r2SCAN+rVV10 gives a random alloy of Cu$_{2}$ZnSi$_{0.25}$Ge$_{0.75}$Te$_{4}$ (I$\bar{4}$2m, no. 121) a mixing enthalpy ΔH$_{mix}$ of 0.2 meV/atom, a solid-solution interaction parameter W of 0.010 eV per shared site, a crystallographic density D$_{x}$ of 5.96 g/cm³ and an excess volume over the linear Vegard interpolation between end members of 0.0 %.
r2SCAN+rVV10 predicts that a random alloy of Zn$_{0.114}$Hg$_{0.886}$Te (F$\bar{4}$3m, no. 216) has a mixing enthalpy ΔH$_{mix}$ of 3.5 meV/atom, a solid-solution interaction parameter W of 0.069 eV per shared site, a crystallographic density D$_{x}$ of 7.66 g/cm³ and an excess volume over the linear Vegard interpolation between end members of -0.2 %.
r2SCAN+rVV10 gives a random alloy of In$_{0.244}$Ga$_{0.756}$Sb (F$\bar{4}$3m, no. 216) a mixing enthalpy ΔH$_{mix}$ of 10.6 meV/atom, a solid-solution interaction parameter W of 0.114 eV per shared site, a crystallographic density D$_{x}$ of 5.63 g/cm³ and an excess volume over the linear Vegard interpolation between end members of 0.0 %.
r2SCAN+rVV10 gives a random alloy of Sr$_{0.767}$Ba$_{0.233}$S$_{3}$ (P$\bar{4}$2$_{1}$m, no. 113) a mixing enthalpy ΔH$_{mix}$ of 3.1 meV/atom, a solid-solution interaction parameter W of 0.069 eV per shared site, a crystallographic density D$_{x}$ of 3.58 g/cm³ and an excess volume over the linear Vegard interpolation between end members of 0.2 %.
r²SCAN predicts that a random alloy of Bi$_{0.75}$Gd$_{0.25}$VO$_{4}$ (I4$_{1}$/amd, no. 141) has a mixing enthalpy ΔH$_{mix}$ of 0.8 meV/atom, a solid-solution interaction parameter W of 0.027 eV per shared site, a spin magnetisation per atom of 0.00 μB/atom, a crystallographic density D$_{x}$ of 6.07 g/cm³ and an excess volume over the linear Vegard interpolation between end members of 0.0 %.
r²SCAN predicts that a random alloy of Bi$_{0.25}$Y$_{0.75}$F$_{3}$ (Pnma, no. 62) has a mixing enthalpy ΔH$_{mix}$ of 4.9 meV/atom, a solid-solution interaction parameter W of 0.105 eV per shared site, a crystallographic density D$_{x}$ of 5.92 g/cm³ and an excess volume over the linear Vegard interpolation between end members of 0.0 %.
r²SCAN predicts that a random alloy of Ti$_{0.25}$Nb$_{0.75}$NiP (Pnma, no. 62) has a mixing enthalpy ΔH$_{mix}$ of 0.2 meV/atom, a solid-solution interaction parameter W of 0.003 eV per shared site, a spin magnetisation per atom of 0.00 μB/atom, a crystallographic density D$_{x}$ of 7.45 g/cm³ and an excess volume over the linear Vegard interpolation between end members of 0.1 %.
r2SCAN+rVV10 predicts that a random alloy of SrMg$_{2}$Sb$_{0.476}$As$_{1.524}$ (P$\bar{3}$m1, no. 164) has a mixing enthalpy ΔH$_{mix}$ of 14.0 meV/atom, a solid-solution interaction parameter W of 0.193 eV per shared site, a crystallographic density D$_{x}$ of 3.94 g/cm³ and an excess volume over the linear Vegard interpolation between end members of 0.1 %.
r²SCAN predicts that a random alloy of Cu$_{2}$ZnGe$_{0.5}$Sn$_{0.5}$S$_{4}$ (I$\bar{4}$2m, no. 121) has a mixing enthalpy ΔH$_{mix}$ of 2.4 meV/atom, a solid-solution interaction parameter W of 0.077 eV per shared site, a crystallographic density D$_{x}$ of 4.51 g/cm³ and an excess volume over the linear Vegard interpolation between end members of 0.0 %.
r²SCAN gives a random alloy of Ca$_{3}$GeO$_{0.75}$N$_{0.25}$ (Pm$\bar{3}$m, no. 221) a mixing enthalpy ΔH$_{mix}$ of -15.4 meV/atom, a solid-solution interaction parameter W of -0.411 eV per shared site, a spin magnetisation per atom of 0.00 μB/atom, a crystallographic density D$_{x}$ of 3.28 g/cm³ and an excess volume over the linear Vegard interpolation between end members of -0.1 %.
r²SCAN predicts that a random alloy of Mg$_{0.25}$La$_{0.75}$CoGe (P4/nmm, no. 129) has a mixing enthalpy ΔH$_{mix}$ of 28.5 meV/atom, a solid-solution interaction parameter W of 0.456 eV per shared site, a crystallographic density D$_{x}$ of 6.71 g/cm³ and an excess volume over the linear Vegard interpolation between end members of 2.1 %.
r2SCAN+U predicts that a random alloy of Sr2V0.5Mn0.5O4 (I4/mmm) has a mixing enthalpy ΔH$_{mix}$ of -7.1 meV/atom, a solid-solution interaction parameter W of -0.198 eV per shared site, a spin magnetisation per atom of 0.00 μB/atom, a crystallographic density D$_{x}$ of 5.25 g/cm³ and an excess volume over the linear Vegard interpolation between end members of 0.9 %.
r²SCAN predicts that a random alloy of Fe$_{0.5}$Ta$_{1.5}$B (I4/mcm, no. 140) (remark: The cell didn't keep the structure that is given, since the atoms of one kind of site moved 0.27 Å together, so its values are those of a distorted form) has a mixing enthalpy ΔH$_{mix}$ of 119.8 meV/atom, a solid-solution interaction parameter W of 0.958 eV per shared site, a spin magnetisation per atom of 0.36 μB/atom, a crystallographic density D$_{x}$ of 13.55 g/cm³ and an excess volume over the linear Vegard interpolation between end members of 2.5 %.
r2SCAN+rVV10 predicts that a random alloy of Bi$_{2}$S$_{2.688}$Se$_{0.312}$ (Pnma, no. 62) has a mixing enthalpy ΔH$_{mix}$ of 2.7 meV/atom, a solid-solution interaction parameter W of 0.048 eV per shared site, a crystallographic density D$_{x}$ of 6.91 g/cm³ and an excess volume over the linear Vegard interpolation between end members of 0.0 %.
r2SCAN+U gives a random alloy of SrRu$_{0.25}$V$_{0.75}$O$_{3}$ (Pm$\bar{3}$m, no. 221) a mixing enthalpy ΔH$_{mix}$ of -13.5 meV/atom, a solid-solution interaction parameter W of -0.361 eV per shared site, a spin magnetisation per atom of 0.17 μB/atom, a crystallographic density D$_{x}$ of 5.69 g/cm³ and an excess volume over the linear Vegard interpolation between end members of 0.5 %.
r2SCAN+rVV10 predicts that a random alloy of Zn$_{0.896}$Cd$_{0.104}$S (P6$_{3}$mc, no. 186) has a mixing enthalpy ΔH$_{mix}$ of 6.7 meV/atom, a solid-solution interaction parameter W of 0.144 eV per shared site, a crystallographic density D$_{x}$ of 4.27 g/cm³ and an excess volume over the linear Vegard interpolation between end members of -0.1 %.
r²SCAN predicts that a random alloy of Ag$_{2}$Zn$_{0.5}$Fe$_{0.5}$SiS$_{4}$ (Pc, no. 7) has a mixing enthalpy ΔH$_{mix}$ of 0.1 meV/atom, a solid-solution interaction parameter W of 0.004 eV per shared site, a spin magnetisation per atom of 0.00 μB/atom, a crystallographic density D$_{x}$ of 4.31 g/cm³ and an excess volume over the linear Vegard interpolation between end members of 0.0 %.
r²SCAN gives a random alloy of Sr$_{0.25}$Ba$_{1.75}$SiO$_{4}$ (Pnma, no. 62) a mixing enthalpy ΔH$_{mix}$ of 5.0 meV/atom, a solid-solution interaction parameter W of 0.159 eV per shared site, a crystallographic density D$_{x}$ of 5.33 g/cm³ and an excess volume over the linear Vegard interpolation between end members of 0.4 %.
r2SCAN+rVV10 predicts that a random alloy of CuGaTeS (I$\bar{4}$2d, no. 122) has a mixing enthalpy ΔH$_{mix}$ of 53.9 meV/atom, a solid-solution interaction parameter W of 0.431 eV per shared site, a crystallographic density D$_{x}$ of 5.44 g/cm³ and an excess volume over the linear Vegard interpolation between end members of 0.0 %.
r²SCAN gives a random alloy of Ta0.25Nb0.75 (Im-3m) a mixing enthalpy ΔH$_{mix}$ of -2.1 meV/atom, a solid-solution interaction parameter W of -0.011 eV per shared site, a crystallographic density D$_{x}$ of 10.58 g/cm³ and an excess volume over the linear Vegard interpolation between end members of 0.1 %.
r2SCAN+U gives a random alloy of SrRu$_{0.5}$Mo$_{0.5}$O$_{3}$ (Pm$\bar{3}$m, no. 221) a mixing enthalpy ΔH$_{mix}$ of -26.8 meV/atom, a solid-solution interaction parameter W of -0.537 eV per shared site, a spin magnetisation per atom of 0.00 μB/atom, a crystallographic density D$_{x}$ of 6.25 g/cm³ and an excess volume over the linear Vegard interpolation between end members of -1.0 %.
r2SCAN+U predicts that a random alloy of V0.5Cr0.5O2 (Cmmm) (remark: The cell didn't keep the structure that is given, since the atoms of one kind of site moved 0.22 Å together, so its values are those of a distorted form) has a mixing enthalpy ΔH$_{mix}$ of -49.8 meV/atom, a solid-solution interaction parameter W of -0.597 eV per shared site, a spin magnetisation per atom of 0.50 μB/atom, a crystallographic density D$_{x}$ of 4.67 g/cm³ and an excess volume over the linear Vegard interpolation between end members of 2.4 %.
r²SCAN predicts that a random alloy of Ca$_{3}$Ge$_{0.905}$Sn$_{0.095}$O (Pm$\bar{3}$m, no. 221) has a mixing enthalpy ΔH$_{mix}$ of 0.9 meV/atom, a solid-solution interaction parameter W of 0.052 eV per shared site, a crystallographic density D$_{x}$ of 3.38 g/cm³ and an excess volume over the linear Vegard interpolation between end members of 0.0 %.
r²SCAN predicts that a random alloy of Er$_{0.5}$Gd$_{0.5}$VO$_{4}$ (I4$_{1}$/amd, no. 141) has a mixing enthalpy ΔH$_{mix}$ of 2.4 meV/atom, a solid-solution interaction parameter W of 0.057 eV per shared site, a total spin moment without the Er 4f contribution of 0.00 μB/atom, a crystallographic density D$_{x}$ of 5.75 g/cm³ and an excess volume over the linear Vegard interpolation between end members of 0.0 %.
r2SCAN+U gives a random alloy of LuCr$_{0.75}$V$_{0.25}$O$_{3}$ (Pnma, no. 62) a mixing enthalpy ΔH$_{mix}$ of 1.8 meV/atom, a solid-solution interaction parameter W of 0.049 eV per shared site, a spin magnetisation per atom of 0.00 μB/atom, a crystallographic density D$_{x}$ of 8.52 g/cm³ and an excess volume over the linear Vegard interpolation between end members of -0.1 %.
r²SCAN gives a random alloy of Zr$_{0.5}$Ti$_{1.5}$InN (P6$_{3}$/mmc, no. 194) a mixing enthalpy ΔH$_{mix}$ of 27.5 meV/atom, a solid-solution interaction parameter W of 0.293 eV per shared site, a crystallographic density D$_{x}$ of 6.75 g/cm³ and an excess volume over the linear Vegard interpolation between end members of 0.6 %.
r2SCAN+rVV10 predicts that a random alloy of W$_{0.238}$Pt$_{0.762}$Se$_{2}$ (P$\bar{3}$m1, no. 164) has a mixing enthalpy ΔH$_{mix}$ of 19.8 meV/atom, a solid-solution interaction parameter W of 0.327 eV per shared site, a crystallographic density D$_{x}$ of 8.79 g/cm³ and an excess volume over the linear Vegard interpolation between end members of 4.0 %.
r²SCAN predicts that a random alloy of Mo$_{0.25}$W$_{0.75}$ (Im$\bar{3}$m, no. 229) has a mixing enthalpy ΔH$_{mix}$ of 1.0 meV/atom, a solid-solution interaction parameter W of 0.005 eV per shared site, a crystallographic density D$_{x}$ of 16.97 g/cm³ and an excess volume over the linear Vegard interpolation between end members of 0.0 %.
r2SCAN+rVV10 predicts that a random alloy of AgGa$_{0.75}$In$_{0.25}$Te$_{2}$ (I$\bar{4}$2d, no. 122) has a mixing enthalpy ΔH$_{mix}$ of 2.5 meV/atom, a solid-solution interaction parameter W of 0.053 eV per shared site, a crystallographic density D$_{x}$ of 5.96 g/cm³ and an excess volume over the linear Vegard interpolation between end members of 0.0 %.
r²SCAN predicts that a random alloy of Al$_{3}$NiC$_{3}$ (R$\bar{3}$m, no. 166) has a mixing enthalpy ΔH$_{mix}$ of 147.8 meV/atom, a solid-solution interaction parameter W of 1.379 eV per shared site, a spin magnetisation per atom of 0.06 μB/atom, a crystallographic density D$_{x}$ of 3.74 g/cm³ and an excess volume over the linear Vegard interpolation between end members of 1.3 %.
r²SCAN predicts that a random alloy of Sr$_{0.75}$Ba$_{0.25}$Cu$_{2}$O$_{2}$ (I4$_{1}$/amd, no. 141) has a mixing enthalpy ΔH$_{mix}$ of 2.6 meV/atom, a solid-solution interaction parameter W of 0.069 eV per shared site, a crystallographic density D$_{x}$ of 5.71 g/cm³ and an excess volume over the linear Vegard interpolation between end members of 0.1 %.
r2SCAN+rVV10 gives a random alloy of Ga$_{0.108}$In$_{0.892}$P (F$\bar{4}$3m, no. 216) a mixing enthalpy ΔH$_{mix}$ of 7.7 meV/atom, a solid-solution interaction parameter W of 0.159 eV per shared site, a crystallographic density D$_{x}$ of 4.71 g/cm³ and an excess volume over the linear Vegard interpolation between end members of -0.1 %.